CuZnO2 (P3m1) / DFT (LDA) / density of states within about 0.4 eV of the Fermi energy: 0.644 states/eV per atom
SnSi4C3Ge2 (P3m1, trigonal), neutral vacant Ge site (3-fold site), 30-atom cell / DFT (r2SCAN) / density of states within about 0.4 eV of the Fermi energy: 0.134 states/eV per atom
Ru5GeSi4 (R-3m) / DFT-PBEsol / density of states within about 0.4 eV of the Fermi energy: 0.172 states/eV per atom
GaIn2S4 (P3m1, trigonal) / r2SCAN+rVV10 / density of states within about 0.4 eV of the Fermi energy: 0.353 states/eV per atom
NbTa5N6 (P-62m, hexagonal) / TPSS / density of states within about 0.4 eV of the Fermi energy: 0.110 states/eV per atom
HfZrTi2Mo2N6 (Pm) / DFT (r2SCAN) / density of states within about 0.4 eV of the Fermi energy: 0.300 states/eV per atom / formation energy referenced to the Pm phases of ZrTiMoN3 and HfTiMoN3: 1.112 meV/atom
SnGe9 (R3m, rhombohedral), neutral vacant Ge site (site 7 of 9), 30-atom cell / GFN1-xTB (tight binding) / density of states within about 0.4 eV of the Fermi energy: 0.304 states/eV per atom
Ce7La (Fm-3m, cubic) / PW91 / density of states within about 0.4 eV of the Fermi energy: 2.628 states/eV per atom
Sn2Ge5Si (P3m1, trigonal) / DFT-PBEsol / density of states within about 0.4 eV of the Fermi energy: 0.128 states/eV per atom
AlNiFeRu (F-43m, cubic), Pt dopant on a Ru site, 1 in 8 / DFT-PBE / density of states within about 0.4 eV of the Fermi energy: 0.767 states/eV per atom / net μ_spin per cell: 31.73 μB / highest spin magnetic moment among all atomic sites: 2.987 μB
GeSi3C3Sn (P3m1), neutral Si vacancy (next to 4 C), 32-atom cell / DFT-PBEsol / density of states within about 0.4 eV of the Fermi energy: 0.168 states/eV per atom
TaSe2, Cl substituting for Se in a sheet, 7.14% Cl / DFT-PBEsol / density of states within about 0.4 eV of the Fermi energy: 0.604 states/eV per atom
PtSeTe (P3m1, trigonal), neutral vacant Se site, 27-atom cell / vdW-DF-cx / density of states within about 0.4 eV of the Fermi energy: 0.367 states/eV per atom
Pd3TaTi2SiGe2 (Pm, monoclinic) / DFT (r2SCAN) / density of states within about 0.4 eV of the Fermi energy: 0.524 states/eV per atom / formation energy referenced to the Amm2 phases of Ti2TaPd3Ge3 and Ti2TaPd3Si3: -0.944 meV/atom
MoWTa2P4 (Amm2, orthorhombic) / DFT-PBEsol / density of states within about 0.4 eV of the Fermi energy: 0.339 states/eV per atom
Ni (Fm-3m), Mn substituting for Ni, 1 in 27 / DFT-PBEsol / density of states within about 0.4 eV of the Fermi energy: 1.456 states/eV per atom / spin polarization near EF: -55.59 % / net μ_spin per cell: 19.12 μB / highest spin magnetic moment among all atomic sites: 3.002 μB